C2H3P5O2 in No. 19; TASK; harmonic mean of the directional hole effective masses 2.224 m₀
α-SnS in Pnma; r²SCAN; harmonic mean of the directional hole effective masses 0.563 m₀; vs observed: hole mass = 0.95 m_e (orthorhombic, density-of-states)
C2N2Se3 in No. 62, under 1 GPa; r²SCAN+D4 (remark: doubtful); harmonic mean of the directional hole effective masses 1.262 m₀
wurtzite AlAs in P63mc; GGA-PBEsol; harmonic mean of the directional hole effective masses 0.291 m₀
ordered AlSe0.5S0.5 in No. 10; HLE16; harmonic mean of the directional hole effective masses 1.237 m₀
WBi2O6 in No. 41, +2% (100) biaxial strain; r²SCAN; harmonic mean of the directional hole effective masses 4.267 m₀; elastic strain energy 4.274 meV/atom; avg. in-plane stress (+ = tension) 2.374 GPa
wolframite-type TaInO4, ε_[100] = -1%, uniaxial; GGA-PBEsol; harmonic mean of the directional hole effective masses 2.019 m₀; elastic strain energy 0.558 meV/atom; σ_uniaxial (tensile > 0) -1.339 GPa
In3Hg2Li3Se8 in No. 81; GGA-PBEsol; harmonic mean of the directional hole effective masses 0.335 m₀; Voigt–Reuss–Hill shear modulus 13.18 GPa; polycrystalline Young's modulus (Hill) 35.32 GPa; C11 45.63 GPa; C12 30.41 GPa
C6H4S4 in No. 14, under 1.5 GPa; mTASK; harmonic mean of the directional hole effective masses 1.760 m₀
C26H16Se2 in No. 13; rVV10 (remark: doubtful); harmonic mean of the directional hole effective masses 4.284 m₀
zinc-blende BeS in No. 216; optPBE-vdW; harmonic mean of the directional hole effective masses 0.481 m₀
C2F6Hg2O6Se2 in No. 2, under 1.5 GPa; r²SCAN+D3(BJ) (remark: doubtful); harmonic mean of the directional hole effective masses 3.211 m₀